Computed values

O₃ adsorbed on TiN(111) terminated by a complete F layer on the sites of the next N layer, 1.08 intact molecules per nm² / r2SCAN+rVV10 (remark: an idealized termination; at best metastable, as a reacted form is lower in r2SCAN+rVV10; a bond of the surface opens) / shortest bond from adsorbate O to surface Ti 2.03 Å / largest change in O-O bond length on adsorption 0.165 Å